r2SCAN predicts that a neutral vacant aluminum site (site 2 of 4) in ordered Ga₀.₂Al₀.₈P₀.₄As₀.₆ (#44) (30-atom cell) has a mean outward relaxation of the nearest neighbours around the defect of -0.005 Å and a maximum change in position of a host atom of 0.096 Å. r2SCAN gives a neutral vacant tellurium site (site 1 of 4) in BeZnTe₂ (#8) (32-atom cell) a mean outward relaxation of the nearest neighbours around the defect of -0.102 Å and a maximum change in position of a host atom of 1.096 Å. r2SCAN predicts that neutral antisite gold on the copper sublattice in AuCuIn₄ (#123) (24-atom cell) has a mean outward relaxation of the nearest neighbours around the defect of 0.083 Å and a maximum change in position of a host atom of 0.083 Å. r2SCAN gives a neutral vacant strontium site (12-fold site) in Sr₃Zn₂Sn₂ (#71) (35-atom cell) a mean outward relaxation of the nearest neighbours around the defect of 0.075 Å and a maximum change in position of a host atom of 0.159 Å. r2SCAN gives a neutral vacant silicon site (site 2 of 4) in Sr₄Zn₂AlSi₅ (#187) (36-atom cell) a mean outward relaxation of the nearest neighbours around the defect of 0.106 Å and a maximum change in position of a host atom of 0.106 Å. r2SCAN predicts that a neutral vacant sodium site (site 2 of 2) in NaBaBO₃ (#12) (48-atom cell) has a mean outward relaxation of the nearest neighbours around the defect of 0.178 Å and a maximum change in position of a host atom of 0.240 Å. PBEsol predicts that a neutral vacant iron site in Fe₂Pt₃Ni₃ (#98) (32-atom cell) has a mean outward relaxation of the nearest neighbours around the defect of -0.010 Å and a maximum change in position of a host atom of 0.062 Å. r2SCAN predicts that a neutral Te vacancy in MoCu3Te4 (P-43m) (32-atom cell) has a mean outward relaxation of the nearest neighbours around the defect of -0.280 Å and a maximum change in position of a host atom of 0.354 Å. PBEsol gives neutral antisite manganese on the cobalt sublattice in MnCo₂Al₃ (#123) (24-atom cell) a mean outward relaxation of the nearest neighbours around the defect of -0.001 Å and a maximum change in position of a host atom of 0.021 Å. r2SCAN gives a neutral vacant strontium site in SrCaCuGe₂Si (#69) (24-atom cell) a mean outward relaxation of the nearest neighbours around the defect of -0.009 Å and a maximum change in position of a host atom of 0.046 Å. r2SCAN predicts that a neutral Ir vacancy in SrIrIn2Ga2 (Pmma) (24-atom cell) has a mean outward relaxation of the nearest neighbours around the defect of -0.081 Å and a maximum change in position of a host atom of 0.272 Å. r2SCAN predicts that a neutral vacant sulfur site in V₄AuC₂S (#187) (32-atom cell) has a mean outward relaxation of the nearest neighbours around the defect of 0.041 Å and a maximum change in position of a host atom of 0.046 Å.